Calculated properties

Task: estimate the RPBE result for a C dangling bond (backed by three Si, a C adatom over a second-layer C) near the interface of nitrided SiO2 on the polar faces of 4H-SiC (0.5 Å into the amorphous SiO2 from interface 1, the Si face, (0001), of 4H-SiC against nitrided SiO2, total charge 0, reaction: C• + H2 → C-H + H) (remark: one path at one site in one model; the same calculation in HSE06 missed its lab check).
Answer: energy barrier from the initial state to the transition state 0.35 eV, backward barrier 0.27 eV and reaction energy, ΔE 0.09 eV

Task: estimate the r²SCAN result for a carbon dangling bond back-bonded to three silicon atoms near the interface of Al$_{2}$O$_{3}$ with the (0001) face of 4H-SiC (1.0 Å into the 4H-SiC from interface 2, the C face, (000-1), of 4H-SiC against Al2O3, total charge +1, reaction: among the atoms of C-H + H in a bond of the channel, a step that breaks C-Si, C-H and Si-H and forms C-H, C-Si and O-Al) (remark: one path at one site in one model; a more direct path may be much lower; the same calculation in HSE06 missed its lab check).
Answer: energy barrier from the initial state to the transition state 1.05 eV and backward barrier 0.58 eV

Q: What does HISS give for an O vacancy near the interface of the (001) face of monoclinic HfO$_{2}$ on amorphous SiO$_{2}$ (0.2 Å into the monoclinic HfO2 from interface 1, total charge 0, reaction: the O vacancy + H2 → 2 H on its cations) (remark: one path at one site in one model; not checked against measurements)?
A: The energy barrier from the initial state to the transition state is 0.85 eV, the backward barrier is 1.94 eV and the reaction energy, ΔE is -1.09 eV.

Q: What does RPBE give for a three-Ga-backed N dangling-bond trap near the Al$_{2}$O$_{3}$-on-GaN(0001) interface (1.0 Å into the GaN from interface 2, the N face, (000-1), of GaN against Al2O3, total charge 0, reaction: N• + H2 → N-H + H) (remark: one path at one site in one model; the start is hardly a minimum; no saddle lies above both ends; not checked against measurements)?
A: The energy barrier from the initial state to the transition state is 0.00 eV.

Q: What does RPBE give for regular silicon-silicon bond near the interface of SiO$_{2}$ on Si(001) (0.2 Å into the amorphous SiO2 from interface 2, total charge 0, reaction: Si-Si + NH3 → Si-NH2 + H-Si) (remark: one path at one site in one model; the bonds that change differ from those named; not checked against measurements)?
A: The energy barrier from the initial state to the transition state is 2.93 eV, the backward barrier is 0.69 eV and the reaction energy, ΔE is 2.24 eV.

Q: What does HSE06 give for a threefold-coordinated Ge atom with one dangling bond and three Ge neighbours, near the interface between HfO$_{2}$ and Ge(001) (0.7 Å into the Ge from interface 2, the lower (001) face of Ge against HfO2, total charge +1, reaction: Ge-H + H in a bond of the channel → bare Ge + H2) (remark: one path at one site in one model; an end point may not be fully relaxed; may include a change elsewhere in the stack; more than one step, with one saddle converged; the reactants have a lower arrangement; not checked against measurements)?
A: The energy barrier from the initial state to the transition state is 0.81 eV.

Task: estimate the HISS result for an undercoordinated Si atom with three Si neighbours near the interface of a HfO$_{2}$/SiO$_{2}$ stack on Si(001) (0.6 Å into the Si from interface 4, the lower (001) face of Si against SiO2, total charge 0, reaction: Si• + HF → Si-F + H) (remark: one path at one site in one model; the released atom ends up bonded, not free; the reactants have a lower arrangement; not checked against measurements).
Answer: energy barrier from the initial state to the transition state 1.57 eV and reaction energy, ΔE 0.08 eV

Task: estimate the r²SCAN result for a threefold-coordinated Ge atom with one dangling bond and three Ge neighbours, near the interface between GeO$_{2}$ and Ge(001) (1.5 Å into the Ge from interface 2, total charge 0, reaction: Ge-H → bare Ge + H on a nearby anion) (remark: one path at one site in one model; not checked against measurements).
Answer: energy barrier from the initial state to the transition state 0.64 eV, backward barrier 0.16 eV and reaction energy, ΔE 0.48 eV

Task: estimate the HISS result for a dangling bond on an N atom bonded to two Si, near the Si$_{4}$O$_{5}$N$_{2}$–Si(001) interface (3.7 Å into the amorphous Si4O5N2 from interface 2, total charge 0, reaction: N-H → bare N + H on a nearby anion) (remark: one path at one site in one model; not checked against measurements).
Answer: energy barrier from the initial state to the transition state 3.14 eV, backward barrier 0.43 eV and reaction energy, ΔE 2.71 eV

Q: What does RPBE give for an ordinary bond between two As atoms in the near-interface region of Al$_{2}$O$_{3}$ on (001)-oriented, As-terminated GaAs (1.0 Å into the GaAs from interface 1, the upper As-terminated (001) face of GaAs against Al2O3, total charge 0, reaction: As-As + H2 → As-H + H-As) (remark: one path at one site in one model; not checked against measurements)?
A: The energy barrier from the initial state to the transition state is 1.33 eV, the backward barrier is 0.79 eV and the reaction energy, ΔE is 0.54 eV.

Q: What does HSE06 give for an O vacancy near the o-Hf$_{0.5}$Zr$_{0.5}$O$_{2}$(100)/a-SiO$_{2}$ interface (0.3 Å into the orthorhombic Hf0.5Zr0.5O2 from interface 1, total charge 0, reaction: the O vacancy + H2 → 2 H on its cations) (remark: one path at one site in one model; the bonds that change differ from those named; the reactants have a lower arrangement; not checked against measurements)?
A: The energy barrier from the initial state to the transition state is 0.91 eV and the reaction energy, ΔE is -0.81 eV.

Task: estimate the r2SCAN+rVV10 result for a Ga dangling bond (backed by three N) near the interface of SiO2 on the polar faces of GaN (0.7 Å into the GaN from interface 1, the Ga face, (0001), of GaN against SiO2, total charge 0, reaction: Ga• + H2O → Ga-OH + H) (remark: one path at one site in one model; the released atom ends up bonded, not free; may include a change elsewhere in the stack; not checked against measurements).
Answer: energy barrier from the initial state to the transition state 1.55 eV

Q: What does HSE06 give for a Si dangling bond (backed by two Si and one O) near the interface of Al2O3 on Si(001) (0.6 Å into the Si from interface 1, the upper (001) face of Si against Al2O3, total charge 0, reaction: Si-H + H2O → Si-OH + H2) (remark: one path at one site in one model; not checked against measurements)?
A: The energy barrier from the initial state to the transition state is 1.28 eV, the backward barrier is 1.21 eV and the reaction energy, ΔE is 0.07 eV.

Task: estimate the HSE06 result for an O vacancy near the interface of amorphous HfO2 on amorphous In2O3 (6.5 Å into the amorphous In2O3 from interface 1, total charge +1, reaction: H in the O vacancy → the vacancy + H on a nearby anion) (remark: one path at one site in one model; not checked against measurements).
Answer: energy barrier from the initial state to the transition state 1.81 eV, backward barrier 1.44 eV and reaction energy, ΔE 0.38 eV

Task: estimate the r²SCAN result for a threefold-coordinated Si atom with one dangling bond and three Si neighbours, near the interface between HfO$_{2}$ and Si(001) (0.7 Å into the Si from interface 2, the lower (001) face of Si against HfO2, total charge +1, reaction: Si-H → bare Si + H in a nearby bond) (remark: one path at one site in one model; a carrier stays in the bands, so the reacting atoms have another charge; the same calculation in HSE06 missed its lab check).
Answer: energy barrier from the initial state to the transition state 1.86 eV

Task: estimate the HISS result for Si dangling bond (Ge, O, Si back bonds) near the interface in HfO$_{2}$/SiO$_{2}$/Si$_{0.5}$Ge$_{0.5}$(001) strained to match Si (0.7 Å into the Si0.5Ge0.5 from interface 1, the upper (001) face of Si0.5Ge0.5 against SiO2, total charge 0, reaction: Si• + HF → Si-F + H) (remark: one path at one site in one model; the released atom ends up bonded, not free; an end point may not be fully relaxed; not checked against measurements).
Answer: energy barrier from the initial state to the transition state 1.22 eV, backward barrier 1.90 eV and reaction energy, ΔE -0.68 eV

Q: What does r²SCAN give for a three-Ga-backed N dangling-bond trap near the Al$_{2}$SiO$_{5}$-on-GaN(0001) interface (1.1 Å into the GaN from interface 2, the N face, (000-1), of GaN against Al2SiO5, total charge 0, reaction: N• + H2 → N-H + H) (remark: one path at one site in one model; the start was held apart, and is no minimum; a doubtful saddle; no saddle lies above both ends; the released atom ends up bonded, not free; not checked against measurements)?
A: The energy barrier from the initial state to the transition state is 0.00 eV.

Q: What does r2SCAN+rVV10 give for a regular Al-O bond near the interface of amorphous Al2O3 on amorphous In3GaZn2O8 (0.0 Å into the amorphous Al2O3 from interface 1, total charge 0, reaction: among the atoms of Al-O + HF, a step that breaks Zn-O, Zn-O, O-H, O-Al and Al-O and forms Ga-O, Zn-O, Zn-O, Zn-O, O-H and Al-O) (remark: one path at one site in one model; a more direct path may be much lower; may include a change elsewhere in the stack; not checked against measurements)?
A: The energy barrier from the initial state to the transition state is 0.60 eV and the backward barrier is 0.79 eV.

Q: What does HISS give for defect-free O site near the all-amorphous interface of SiO$_{2}$ on InGaZnO$_{4}$, atomistic model 2 (1.7 Å into the amorphous SiO2 from interface 1, total charge +1, reaction: O-H → H on another O, sought towards the channel's middle) (remark: one path at one site in one model; the start is hardly a minimum; not checked against measurements)?
A: The energy barrier from the initial state to the transition state is 0.05 eV and the reaction energy, ΔE is -1.25 eV.

Task: estimate the r²SCAN result for oxygen vacancy (V_O) close to the interface between amorphous HfO$_{2}$ and amorphous In$_{3}$GaZn$_{2}$O$_{8}$ (6.3 Å into the amorphous In3GaZn2O8 from interface 2, total charge +1, reaction: H in the O vacancy → the vacancy + H on a nearby anion) (remark: one path at one site in one model; not checked against measurements).
Answer: energy barrier from the initial state to the transition state 1.31 eV

Q: What does RPBE give for a Si-centred dangling bond with mixed Si₂O back-bonding near SiO$_{2}$ on Si-strained Si$_{0.75}$Ge$_{0.25}$(001) (0.7 Å into the Si0.75Ge0.25 from interface 2, total charge 0, reaction: Si-H → H in one of that atom's back bonds) (remark: one path at one site in one model; the same calculation in HSE06 missed its lab check)?
A: The energy barrier from the initial state to the transition state is 1.71 eV.

Task: estimate the RPBE result for a twofold-coordinated N with a dangling bond (bonded to two Si) near Si$_{3}$N$_{4}$/Al$_{0.25}$Ga$_{0.75}$N interfaces on polar Al$_{0.25}$Ga$_{0.75}$N faces (5.2 Å into the amorphous Si3N4 from interface 1, the metal face, (0001), of Al0.25Ga0.75N against Si3N4, total charge 0, reaction: N• + H2 → N-H + H) (remark: one path at one site in one model; not checked against measurements).
Answer: energy barrier from the initial state to the transition state 0.55 eV, backward barrier 0.55 eV and reaction energy, ΔE 0.00 eV

Q: What does HSE06 give for a dangling bond on an N atom bonded to three Ga, near Si$_{3}$N$_{4}$/polar-GaN interfaces (1.0 Å into the GaN from interface 2, the N face, (000-1), of GaN against Si3N4, total charge +1, reaction: N-H + H on an anion → bare N + H2) (remark: one path at one site in one model; the bonds that change differ from those named; the H2 is bound to the site; a doubtful saddle; no saddle lies above both ends; more than one step, with one saddle converged; the path dips below its start; a lower spin state wasn't relaxed; not checked against measurements)?
A: The energy barrier from the initial state to the transition state is 4.67 eV.

Q: What does r2SCAN+rVV10 give for near-interface Si dangling bond (back bonds: 2 Si, 1 O) in a Hf$_{0.5}$Zr$_{0.5}$O$_{2}$/SiO$_{2}$/Si(001) stack (0.5 Å into the Si from interface 4, the lower (001) face of Si against SiO2, total charge 0, reaction: Si• + H2 → Si-H + H) (remark: one path at one site in one model; the released atom ends up bonded, not free; the same calculation in HSE06 missed its lab check)?
A: The energy barrier from the initial state to the transition state is 1.08 eV, the backward barrier is 1.41 eV and the reaction energy, ΔE is -0.34 eV.